{"formula": "MgSnO3 (magnesium metastannate)", "sg": "No. 155", "case": "(01-12)-oriented surface", "xc": "r²SCAN", "surface energy [J/m²]": 1.49}
{"formula": "W7Mo5", "sg": "Cmmm", "case": "(130) surface", "xc": "r²SCAN", "surface energy [J/m²]": 3.31}
{"formula": "Zr2BeSi (zirconium beryllium silicide)", "sg": "No. 11", "case": "(10-1)-oriented surface", "xc": "r²SCAN", "surface energy [J/m²]": 1.67}
{"formula": "YFeSi2 (yttrium iron silicide)", "sg": "No. 11", "case": "(100)-oriented surface", "xc": "r²SCAN", "surface energy [J/m²]": 1.54}
{"formula": "Sr2InF7 (strontium indium fluoride)", "sg": "No. 14", "case": "(120)-oriented surface", "xc": "r²SCAN", "remark": "perhaps lowered by a distortion", "surface energy [J/m²]": 0.60}
{"formula": "α-copper(II) orthoarsenate (10-2)", "sg": "No. 14", "xc": "r²SCAN", "surface energy [J/m²]": 0.73}
{"formula": "Cu2ZnSiTe2S2", "sg": "C2", "case": "(101) surface", "xc": "r²SCAN", "surface energy [J/m²]": 0.42}
{"formula": "Ag2PbS3 (silver lead sulfide)", "sg": "No. 36", "case": "(110)-oriented surface", "xc": "r²SCAN", "surface energy [J/m²]": 0.08}
{"formula": "B2 YAu", "sg": "Pm-3m", "case": "(110) surface", "xc": "r²SCAN", "surface energy [J/m²]": 1.07}
{"formula": "Zn8Ti7NbF48 (zinc titanium niobium fluoride)", "sg": "No. 148", "case": "(0001)-oriented surface", "xc": "r²SCAN", "surface energy [J/m²]": 0.42}
{"formula": "hexagonal Pd2Ge", "sg": "P-62m", "case": "(30-32) surface", "xc": "RPBE", "surface energy [J/m²]": 0.96}
{"formula": "KCuO2 (potassium cuprate(III))", "sg": "No. 63", "case": "(010)-oriented surface", "xc": "r²SCAN", "surface energy [J/m²]": 0.38}
{"formula": "CaB6 (calcium boride)", "sg": "No. 221", "case": "(111)-oriented surface", "xc": "r²SCAN", "surface energy [J/m²]": 2.09}
{"formula": "Sr2TmTaO6 (strontium thulium tantalum oxide)", "sg": "No. 14", "case": "(11-1)-oriented surface", "xc": "r²SCAN", "surface energy [J/m²]": 1.26}
{"formula": "MgIr2Al intermetallic", "sg": "No. 225", "case": "(210)-oriented surface", "xc": "r²SCAN", "surface energy [J/m²]": 2.49}
{"formula": "WNiP (tungsten nickel phosphide)", "sg": "No. 189", "case": "(20-21)-oriented surface, NM calculation", "xc": "r²SCAN", "surface energy [J/m²]": 1.99}
{"formula": "Ni8GaAs2 (nickel gallium arsenide)", "sg": "No. 71", "case": "(123)-oriented surface, NM calculation", "xc": "PBEsol", "surface energy [J/m²]": 1.61}
{"formula": "CsSnS3 (cesium tin sulfide)", "sg": "No. 2", "case": "(11-1)-oriented surface", "xc": "r²SCAN", "surface energy [J/m²]": 0.19}
{"formula": "Th2NiRu", "sg": "P21/m", "case": "(100) surface, no spin", "xc": "r²SCAN", "surface energy [J/m²]": 1.02}
{"formula": "Zn16Ti7GeO32 (001)", "sg": "No. 12", "xc": "r²SCAN", "surface energy [J/m²]": 1.19}
{"formula": "Zn3Al2Te6", "sg": "C2", "case": "(10-2) surface", "xc": "r²SCAN", "surface energy [J/m²]": 0.37}
{"formula": "Ba5Ga5Sb", "sg": "P-6m2", "case": "(10-10) surface", "xc": "r²SCAN", "surface energy [J/m²]": 0.58}
{"formula": "CaMgAl intermetallic", "sg": "No. 74", "case": "(121)-oriented surface", "xc": "r²SCAN", "surface energy [J/m²]": 0.80}
{"formula": "TbThC", "sg": "R3m", "case": "(10-17) surface", "xc": "r2SCAN+D4", "surface energy [J/m²]": 1.15}
{"formula": "W31Ga intermetallic", "sg": "No. 225", "case": "(110)-oriented surface", "xc": "r²SCAN", "surface energy [J/m²]": 3.43}
{"formula": "V6O11 (vanadium oxide)", "sg": "No. 2", "case": "(102)-oriented surface", "xc": "r2SCAN+U", "surface energy [J/m²]": 0.98}
{"formula": "ZrFeP", "sg": "Pnma", "case": "(112) surface, no spin", "xc": "PBEsol", "surface energy [J/m²]": 2.33}
{"formula": "Ca2Pd6Sb (calcium palladium antimonide)", "sg": "No. 225", "case": "(211)-oriented surface", "xc": "r²SCAN", "surface energy [J/m²]": 1.14}
{"formula": "ScRhO3 (scandium rhodium oxide)", "sg": "No. 14", "case": "(11-1)-oriented surface", "xc": "r²SCAN", "surface energy [J/m²]": 1.90}
{"formula": "GdV2O4 (gadolinium vanadium oxide)", "sg": "No. 141", "case": "(213)-oriented surface", "xc": "r²SCAN", "surface energy [J/m²]": 1.51}
{"formula": "Ta8W intermetallic", "sg": "No. 139", "case": "(301)-oriented surface", "xc": "PBEsol", "surface energy [J/m²]": 2.70}
{"formula": "ScMo2O6 (scandium molybdenum oxide)", "sg": "No. 136", "case": "(110)-oriented surface", "xc": "r²SCAN", "surface energy [J/m²]": 0.85}